| Crystal | Space group | Case | Method | Remark | Electron effective mass [m_e] | observed |
|---|---|---|---|---|---|---|
| HfPtSi | F-43m | - | PW91 | - | 1.06 | - |
| HgO6Pb2Te | Fm-3m | - | r²SCAN | - | 0.27 | - |
| Ce3O8Zr | C2/m | under biaxial strain of +1.5% in the (100) plane | PBEsol | doubtful | 7.60 | - |
| AsLi6NbO8 | P2 | +3% axial strain along [010] at fixed cross-section | PBEsol | - | 1.41 | - |
| O2Ti(B) | - | under biaxial strain of +3% in the (001) plane | PBEsol | doubtful | 3.04 | unstrained TiO2 (anatase, I41/amd): electron mass 1 m_e (approximate) |
| tetragonal perovskite O3PbTi | - | +1.6% axial strain along [110] at fixed cross-section | PBEsol | doubtful | 0.82 | - |
| Al3As2P | P3m1 | under biaxial strain of +1% in the (11-20) plane | PBE | doubtful | 0.33 | - |
| InLiS2 | P3m1 | - | PBEsol | - | 0.18 | - |
| ordered Cd0.5Zn0.5Se | P3m1 | - | PBE | - | 0.07 | - |
| O3SrZr | Pnma | ε_[010] = -2%, uniaxial | PBEsol | - | 0.67 | - |
| ordered W0.5Mo0.5S2 | R3m | - | GFN1-xTB (tight binding) | doubtful: it relaxed to a cell whose proportions differ from the given one's by over 8% | 0.86 | - |
| BaCl2F2Sr | Imma | - | PBE | - | 0.59 | - |
| In8S2Se3Te3 | Pm | - | rSCAN | - | 0.12 | - |
| LiNa5S6 | Amm2 | - | PBE | - | 0.38 | - |
| O2Zr | C2/m | - | optB88-vdW | - | 2.17 | - |
| N2SiZn | R3m | at a pressure of 5 GPa | LDA | - | 0.27 | - |
| CdSSeZn | P3m1 | - | PBEsol | - | 0.10 | - |
| HfO8Sn3 | Pmm2 | - | PBE | - | 0.22 | - |
| AlGa2InSe4 | P3m1 | - | LDA | - | 0.10 | - |
| lonsdaleite (C) | P6_3/mmc | - | GFN1-xTB (tight binding) | - | 0.51 | C (diamond, Fd-3m): electron mass 0.386 m_e (single crystal, conductivity, time-resolved cyclotron resonance) |
| ordered Hf0.75Zr0.25O2 | Cmmm | at a pressure of 10 GPa | optB88-vdW | - | 0.95 | - |
| C2SiTi | Cm | fixed HfSiC2 cell | PBEsol | doubtful | 0.97 | - |
| ordered Cd0.6Zn0.4Se | R3m | +1.5% biaxial (11-20) strain at constant perpendicular cell length | PBEsol | - | 0.05 | - |
| In2O3 | P3_121 | +1% biaxial (11-20) strain at constant perpendicular cell length | RPBE | - | 0.13 | unstrained In2O3 (Ia-3): electron mass 0.3 m_e (density-of-states) |
| HfZrO4 | Pc | -1% biaxial strain in the (001) plane | GLLB-SC | - | 2.39 | - |
| Pb3SSeTe | I4mm | - | LDA | doubtful: the gap is so narrow that the bands may be inverted | 0.71 | - |
| AlAsGa3P3 | Cm | under biaxial strain of +3% in the (001) plane | PBE | - | 0.09 | - |
| HfO6Si2 | C222 | - | LDA | - | 0.57 | - |
| IMgS2Sc | I-4m2 | - | PBEsol | - | 0.95 | - |
| Ge2Te5Y2 | P-3m1 | - | GLLB-SC | - | 0.41 | - |
| KBiTi2O6 | Amm2 | - | LDA | doubtful | 1.02 | - |
| B2 BrCs | - | at a pressure of 4 GPa | r²SCAN | - | 0.48 | - |